crystal & space group & measured & theory & net spin moment [μB per atom] \\
\hline
Ru$_{2}$OF$_{5}$ & P3$_{1}$21 & - & r2SCAN & 0.04 \\
MnFe2Ti3(PO4)6 & P1 & - & r2SCAN+U & 0.00 \\
MgFeAl$_{6}$Si$_{2}$O$_{12}$(BO$_{3}$)$_{2}$ & Pmc2$_{1}$ & - & r2SCAN+U & 0.00 \\
Nb-Ni-Zn compound NbNi$_{14}$Zn & P4/mmm & - & r2SCAN & 0.44 \\
CrSbI$_{6}$ & C2 & - & r2SCAN+U+rVV10 & 0.38 \\
KGdMnSe$_{3}$ (potassium gadolinium manganese selenide) & Cmcm & - & r2SCAN+rVV10 & 0.00 \\
Sc$_{5}$Bi$_{3}$S (scandium bismuth sulfide) & P6$_{3}$/mcm & - & r2SCAN & 0.13 \\
Mn-Pt-Cu-Ga compound MnPtCuGa & F$\bar{4}$3m & - & r2SCAN & 1.01 \\
CuSiO$_{3}$·H$_{2}$O dioptase & - & - & r2SCAN+U & 0.00 \\
LiFe(SeO$_{4}$)$_{2}$ & C2/m & - & r2SCAN+U & 0.00 \\
BaCaFe4O7 & Cc & - & r2SCAN+U & 0.00 \\
Bi$_{4}$MnSe$_{7}$ (bismuth manganese selenide) & Cm & - & r2SCAN+rVV10 & 0.00 \\
Cs$_{2}$NpF$_{8}$ (cesium neptunium fluoride) & I4/mmm & - & r2SCAN & 0.09 \\
NaLiCe2S4 & Imma & - & r2SCAN & 0.25 \\
Ba$_{2}$InRuO$_{6}$ (barium indium ruthenium oxide) & Fm$\bar{3}$m & - & r2SCAN & 0.00 \\
Ce-Pb-Sn compound Ce$_{3}$Pb$_{4}$Sn$_{3}$ & Cmmm & - & r2SCAN & 0.12 \\
Ni2MnAl & I4/mmm & - & r2SCAN & 1.21 \\
B19 TiPd & Pmma & - & r2SCAN & 0.00 \\
CeCu₂Si₂ & I4/mmm & - & r2SCAN & 0.00 \\
MnSn$_{2}$S$_{4}$ (manganese tin sulfide) & Cmmm & - & r2SCAN & 0.00 \\
Y$_{3}$Fe$_{7}$Si$_{2}$ (yttrium iron silicide) & R$\bar{3}$m & - & r2SCAN & 0.00 \\
Ti-W-Fe compound Ti$_{5}$WFe$_{4}$ & P4/mmm & - & r2SCAN & 0.00 \\
Na$_{2}$AcPuTe$_{4}$ (sodium actinium plutonium telluride) & P2/m & - & r2SCAN+rVV10 & 0.62 \\
Ba$_{2}$CrTaS$_{6}$ (barium chromium tantalum sulfide) & Fm$\bar{3}$m & - & r2SCAN & 0.00 \\
KCuBr$_{3}$ (potassium copper bromide) & P2$_{1}$/c & - & r2SCAN+U+rVV10 & 0.00 \\
ordered Sc$_{3}$In$_{1.5}$Ga$_{0.5}$ & P2$_{1}$/m & - & r2SCAN & 0.27 \\
NiCo2O4 & Imma & NiCo2O4 (spinel, Fd-3m): saturation moment per atom = 0.179 μB & r2SCAN+U & 0.00 \\
AgOsCl5 & C2/c & - & r2SCAN+rVV10 & 0.00 \\
CsNaRuCl$_{6}$ (cesium sodium ruthenium chloride) & C2 & - & r2SCAN+rVV10 & 0.00 \\
La-Ir-Ag compound La$_{6}$IrAg$_{2}$ & P2$_{1}$/c & - & r2SCAN & 0.12 \\
CuCr$_{2}$O$_{6}$ (copper chromium oxide) & P$\bar{1}$ & - & r2SCAN+U & 0.11 \\
SrNi$_{3}$Rh$_{4}$O$_{12}$ (strontium nickel rhodium oxide) & Im$\bar{3}$ & - & r2SCAN+U & 0.10 \\